{"formula": "Nb2Rh2GaBi", "sg": "I-42d", "xc": "DFT (r2SCAN)", "electric field gradient (EFG) V_zz at niobium nuclei [×10²¹ V/m²]": -3.22, "EFG asymmetry parameter η at the Nb site": 0.96, "abs(C_Q) for Nb [MHz]": 24.9, "frequency of the uppermost Nb NQR line [MHz]": 3.82, "electric field gradient (EFG) V_zz at rhodium nuclei [×10²¹ V/m²]": -7.22, "EFG asymmetry parameter η at the Rh site": 0.95}
{"formula": "CdGaSbTe", "sg": "R3m, no. 160", "xc": "hybrid DFT (HSE06)", "theoretical E_gap [eV]": 0.7}
{"formula": "strontium disulfide (SrS2)", "sg": "I4/mcm, no. 140", "xc": "DFT (r2SCAN)", "effective mass of holes in the a–b plane [m_e]": 0.40, "hole effective mass along [001] [m_e]": 2.5}
{"formula": "CoPt3O8", "sg": "R-3m, no. 166", "xc": "r2SCAN+rVV10 shifted to the HSE06 gap", "theoretical absorption onset relative to the band gap [eV]": 0.00, "direct absorption onset at α = 10 μm⁻¹ [eV]": 2.17, "coefficient of direct absorption for 589 nm light [per μm]": 0.00, "ideal solar cell efficiency for a 0.5 μm thick absorber with direct absorption only [%]": 19.5}
{"formula": "Y2AgSi", "sg": "Amm2, no. 38", "xc": "DFT (r2SCAN)", "L* (CIELAB colour)": 75, "color coordinate a*": -2, "CIELAB b*": 10, "CIELAB chroma C*": 10}
{"formula": "Ga2TiF6", "sg": "P-3m1", "xc": "hybrid DFT (HSE06)", "theoretical E_gap [eV]": 1.2}
{"formula": "SrRh6Sb3As", "sg": "P-6m2, no. 187", "xc": "DFT (r2SCAN)", "mean net atomic charge of Sr from Bader analysis [e]": 1.35, "mean net atomic charge of Rh from Bader analysis [e]": -0.36, "mean net atomic charge of Sb from Bader analysis [e]": 0.24, "mean net atomic charge of As from Bader analysis [e]": 0.09}
{"formula": "germanium(IV) sulfate (Ge(SO4)2)", "sg": "C2/c, no. 15", "xc": "r2SCAN+rVV10", "ΔE(VB1–VB2) [eV]": 0.00}
{"formula": "gadolinium oxyhydroxide (GdO(OH))", "sg": "P21/m, no. 11", "xc": "hybrid DFT (HSE06)", "theoretical lowest direct bandgap [eV]": 5.59}
{"formula": "Ba2BiV3O11", "sg": "P21/c, no. 14", "xc": "hybrid DFT (HSE06)", "theoretical lowest direct bandgap [eV]": 4.46, "bandgap calculated with spin–orbit coupling (SOC) [eV]": 4.11, "theoretical E_g^dir (with SOC) [eV]": 4.16}
{"formula": "Co2IrSi", "sg": "F-43m, no. 216", "xc": "DFT (r2SCAN)", "free-carrier plasma energy without interband screening [eV]": 5.23, "lowest volume plasmon energy E_p [eV]": 20.99, "solar-weighted absorptance of an optically thick sample [%]": 48, "daylight transmittance of a 10 nm film [%]": 19, "mean imaginary dielectric constant ε₂ due to interband transitions at wavelengths of 800 to 2500 nm": 13}
{"formula": "Pr7Co6Al7", "sg": "P4/mbm, no. 127", "xc": "DFT (r2SCAN)", "electronic density of states at the Fermi level N(E_F) [per eV per atom]": 0.45}
{"formula": "Sr6AgAl", "sg": "I4/mmm", "xc": "DFT (r2SCAN)", "Ag 4d orbital occupancy per atom": 9.9, "mean energy of the filled silver 4d states measured from the Fermi level [eV]": -4.59, "Al 3p orbital occupancy per atom": 3.3, "mean energy of the filled aluminum 3p states measured from the Fermi level [eV]": -0.88}
{"formula": "ScB2C", "sg": "Pbam, no. 55", "xc": "DFT (r2SCAN)", "mean Sc Bader volume [Å3]": 9.4, "mean B Bader volume [Å3]": 7.1, "mean C Bader volume [Å3]": 13.6}
{"formula": "VCrRhIr", "sg": "Pmmm", "xc": "DFT (r2SCAN)", "real part ε_1 of the complex permittivity for 633 nm light": -3.5, "Im(ε) at 633 nm": 40}
{"formula": "FeCo4", "sg": "I4/mmm, no. 139", "xc": "DFT (r2SCAN)", "volume-normalised absorption cross-section of a small spherical particle in water over 400–700 nm [μm²/μm³]": 15, "volume-normalised absorption cross-section of a small spherical particle in water over 700–1350 nm [μm²/μm³]": 5.3}
{"formula": "HoIrGe", "sg": "Pnma, no. 62", "xc": "DFT (r2SCAN)", "Ge 4p orbital occupancy per atom": 2.9, "mean energy of the filled germanium 4p states measured from the Fermi level [eV]": -3.67}
{"formula": "Sr4GeSe5", "sg": "I4, no. 79", "xc": "r2SCAN+rVV10", "G [GPa]": 22.8, "Young's modulus [GPa]": 58.5, "negative ratio of transverse to axial strain": 0.28, "D_calc [g/cm^3]": 4.64, "bulk modulus [GPa]": 45.1, "universal anisotropy index A^U": 2.2}
{"formula": "Y2CoCuC", "sg": "P4/mmm, no. 123", "xc": "DFT (r2SCAN)", "remark": "metallic, and in good metals electrons carry most of the heat", "electron thermal conductivity k_e at 300 K (WF law) [W/mK]": 44, "ratio of bulk to shear moduli (K/G)": 1.80, "longitudinal wave speed c_L [km s⁻¹]": 5.57, "speed of sound (transverse waves) [km s⁻¹]": 3.15, "average speed of sound [km s⁻¹]": 3.50, "Debye temperature (Θ_D) [K]": 401, "minimum lattice thermal conductivity κ_min [W/mK]": 0.98}
{"formula": "AgCu3F7", "sg": "P-1, no. 2", "xc": "DFT (r2SCAN)", "ratio of bulk to shear moduli (K/G)": 2.21, "longitudinal wave speed c_L [km s⁻¹]": 3.84, "speed of sound (transverse waves) [km s⁻¹]": 2.04, "average speed of sound [km s⁻¹]": 2.28, "Debye temperature (Θ_D) [K]": 291, "minimum lattice thermal conductivity κ_min [W/mK]": 0.81}
{"formula": "YScPt6", "sg": "P4/mmm, no. 123", "xc": "DFT (r2SCAN)", "mean imaginary dielectric constant ε₂ due to interband transitions at wavelengths of 800 to 2500 nm": 20}
{"formula": "Ti4Sn2CN", "sg": "P-3m1, no. 164", "xc": "DFT (r2SCAN)", "formation energy [eV atom⁻¹]": -1.0}
{"formula": "Pr2Sc3Si4", "sg": "Pnma, no. 62", "xc": "DFT (r2SCAN)", "plasma frequency [eV]": 1.48, "root-mean-square Fermi velocity [×10⁵ m/s]": 1.54, "figure of merit ρ_0λ [×10⁻¹⁶ Ω m²]": 38.2, "smallest intraband plasma frequency [eV]": 1.34, "maximum plasma frequency [eV]": 1.69, "resistivity–mean free path product along the best axis [×10⁻¹⁶ Ω m²]": 30.9}
{"formula": "CsAgVBr6", "sg": "C2, no. 5", "xc": "r2SCAN+U+rVV10", "electron effective mass along the b axis [m_e]": 4.9, "electron effective mass along the a axis [m_e]": 25}
{"formula": "La2Zn4AlSi3", "sg": "P-4m2, no. 115", "xc": "DFT (r2SCAN)", "L* (CIELAB colour)": 79, "color coordinate a*": 0.00, "CIELAB b*": 0.00, "CIELAB chroma C*": 0.00}
{"formula": "C20H12FeN8Pt", "sg": "P-1, no. 2", "xc": "r2SCAN+rVV10", "bulk modulus [GPa]": 18.2}
{"formula": "CaPt5Sn2", "sg": "Immm, no. 71", "xc": "DFT (r2SCAN)", "volume per atom [Å3/atom]": 19}
{"formula": "Mg6Pd2In", "sg": "Immm, no. 71", "xc": "DFT (r2SCAN)", "plasma frequency [eV]": 4.51, "root-mean-square Fermi velocity [×10⁵ m/s]": 6.75, "figure of merit ρ_0λ [×10⁻¹⁶ Ω m²]": 17.8, "smallest intraband plasma frequency [eV]": 4.15, "maximum plasma frequency [eV]": 4.83, "resistivity–mean free path product along the best axis [×10⁻¹⁶ Ω m²]": 15.4}
{"formula": "Tl3Ce2PrS6", "sg": "C2/m, no. 12", "xc": "r2SCAN+rVV10 shifted to the HSE06 gap", "remark": "4f levels left out", "theoretical absorption onset relative to the band gap [eV]": 0.39, "direct absorption onset at α = 10 μm⁻¹ [eV]": 4.96, "coefficient of direct absorption for 589 nm light [per μm]": 0.00, "ideal solar cell efficiency for a 0.5 μm thick absorber with direct absorption only [%]": 5.2}
{"formula": "Li3PaSn2Te6", "sg": "C2/m, no. 12", "xc": "r2SCAN+rVV10", "distance to the convex hull [meV/atom]": 15, "atomisation energy per atom [eV atom⁻¹]": 3.61, "D_calc [g/cm^3]": 5.97, "formation energy per atom including spin-orbit coupling [eV atom⁻¹]": -0.809}
{"formula": "Sr2Rh5InB2", "sg": "P4/mbm, no. 127", "xc": "DFT (r2SCAN)", "B 2p orbital occupancy per atom": 2.4, "mean energy of the filled boron 2p states measured from the Fermi level [eV]": -3.90}
{"formula": "Pd2AgAl8", "sg": "C2/m, no. 12", "xc": "DFT (r2SCAN)", "mean Pd Bader volume [Å3]": 29.2, "mean Ag Bader volume [Å3]": 23.7, "mean Al Bader volume [Å3]": 11.2}